DFT results

hexafluoroacetylacetone (enol) adsorbed on bare rutile TiO2(110), adsorbed as the whole molecule, 0.87 per square nanometre | r²SCAN+rVV10 (remark: at best metastable, as a reacted form is lower in r2SCAN+rVV10) | shortest interfacial F-Ti bond, adsorbate F to substrate Ti 2.35 Å | shortest interfacial O-Ti bond, adsorbate O to substrate Ti 1.85 Å | shortest interfacial C-O bond, adsorbate C to substrate O 1.43 Å | minimum H···O distance of the O–H···O hydrogen bonds donated by the adsorbate 1.75 Å | largest change in C–C bond distance upon adsorption 0.140 Å | largest change in d(C–O) from the free to the adsorbed molecule 0.090 Å
octafluorocyclobutane adsorbed on bare C54-TiSi2(001), coverage 0.64 per nm², intact | optB88-vdW (remark: the thin slab distorts; the surface is metastable, as it has a lower form; at best metastable, as a reacted form is lower in r2SCAN+rVV10) | shortest interfacial F-Ti bond, adsorbate F to substrate Ti 2.46 Å
HF adsorbed at the bare (100) facet of TiN, coverage 0.86 per nm², reacted: split into F (on Ti) and H (on Ti), 1 F-H bond opened | r²SCAN+rVV10 | shortest interfacial F-Ti bond, adsorbate F to substrate Ti 1.81 Å | shortest interfacial H-Ti bond, adsorbate H to substrate Ti 1.75 Å
CHF3/Ti(0001), clean surface, adsorbed as the whole molecule, 0.84 per square nanometre | r²SCAN+rVV10 (remark: the slab's magnetism is unchecked; the slab's magnetism is probably much exaggerated) | shortest interfacial F-Ti bond, adsorbate F to substrate Ti 2.58 Å | largest change in d(C–F) from the free to the adsorbed molecule 0.031 Å | largest change in d(C–H) from the free to the adsorbed molecule 0.001 Å